Computed values

We ran r2SCAN on a slab cut parallel to the (110) plane of Hf₃RuPd₂ intermetallic (ca. 9 Å thick, outermost palladium exchanged for rhodium) and found that its DOS within ~0.2 eV of E_F is 0.545 states/eV per atom.

When yttrium selenide (Y₂Se₃) [No. 70] is calculated with HSE06, the V/N is 29.1 Å^3/atom.

We ran rev-vdW-DF2 on the (111) surface plane of L12 AgCu₃ (d_slab = 6.4 Å) and found that its WF is 5.00 eV.

We ran HSE06 on the (110) surface of Ca3CuN2O [P4/mmm] (7.4 Å film) and found that its computed energy band gap is 0.00 eV.

We ran HSE06 on a neutral Mg vacancy in MgGa2SnN4 [Pm] (32-atom cell) and found that its mean outward NN displacement Δr around the defect is 0.080 Å and its largest host-atom relaxation distance is 0.249 Å.

When the (110) surface plane of Sc₂Au₃Ag intermetallic [No. 99] (d_slab = 7.4 Å) is calculated with HSE06 (remark: doubtful: it includes the strain energy of another functional's geometry), the γ_surf is 1.20 J m⁻².

We ran HSE06 on a neutral Ti vacancy (next to 9 Al and 3 Ti) in Ti4NbAl5 [Cm] (30-atom cell) and found that its DOS within ~0.4 eV of E_F is 0.560 states/eV per atom.

When the neutral point defect Brᵢ in KAs₄O₆Br [No. 191] (36 atoms per supercell) is calculated with HSE06, the largest host-atom relaxation distance is 1.269 Å.

We ran r2SCAN on Au substituting for Ag in SrAgSi [I-4m2] (1 in 10) and found that its DOS within ~0.4 eV of E_F is 0.516 states/eV per atom.

When a slab cut parallel to the (001) plane of Y₅Ir₂ intermetallic (ca. 7 Å thick, outermost iridium exchanged for cobalt) is calculated with HSE06, the DOS within ~0.2 eV of E_F is 0.764 states/eV per atom.

We ran HSE06 on Sc₃AsSeS [No. 44] and found that its bulk modulus B is 95 GPa.

We ran r2SCAN on the neutral point defect Vac_Te (5-fold site) in calcium lanthanum telluride (CaLa₆Te₈) [No. 139] (30 atoms per supercell) and found that its mean outward NN displacement Δr around the defect is -0.007 Å and its largest host-atom relaxation distance is 0.145 Å.

When calcium aluminum bismuth oxide (Ca₂AlBiO₆) [No. 14] is calculated with MACE-MPA-0+D3(BJ) (machine-learned potential), the lowest optical-branch frequency at the BZ center (negative for an imaginary mode) is 88.67 1/cm.

We ran MACE-MPA-0 (machine-learned potential) on YIr₅ intermetallic [No. 191] and found that its enthalpy of formation is -0.26 eV per atom.

We ran r2SCAN on the point defect Al_Ni in nickel zinc silicide (Ni₃ZnSi₂) [No. 191] (on 1 of 18 sublattice sites) and found that its substitution energy E_sub is 0.71 eV.

We ran r2SCAN on Sc₂Ag₃Ga₂ intermetallic [No. 65] and found that its V/N is 18.2 Å^3/atom.